Simulation summary

amorphous Si₃₆F₈O₆₈ representing fluorosilicate glass (SiOF) with 7 at.% F, one Cl2 molecule, static, min.-energy site, 1 cell, d(center–nearest atom) = 2.92 Å in pristine glass, min. contact d(Cl···O) = 3.16 Å by r²SCAN+rVV10 (remark: the glass is a bond-switching model) -> total Bader charge of the molecule 0.01 e, intramolecular bond distance 1.983 Å, displacement of the most displaced atom of the amorphous host 0.25 Å, strain energy E_strain of the host glass 0.04 eV
BPSG dielectric containing three boron and two phosphorus atoms per 14 silicon atoms (represented by Si₂₈B₆P₄O₇₅), one triplet O2 molecule, static geometry at the minimum-energy site of one simulation cell, centre 2.84 Å from the closest atom of the guest-free glass, closest contact O···O = 2.89 Å by r²SCAN+rVV10 (remark: the glass is a bond-switching model; the search can miss sites where the gas takes an electron or reacts) -> total Bader charge of the molecule -0.01 e, on-molecule spin as a fraction of the free-molecule spin (S/S_free) 0.99, intramolecular bond distance 1.224 Å, displacement of the most displaced atom of the amorphous host 0.11 Å, strain energy E_strain of the host glass 0.01 eV